DFT results

r2SCAN predicts that TiW3P4 (P-6m2) has a shear modulus of 144 GPa and a Young's modulus of elasticity of 356 GPa.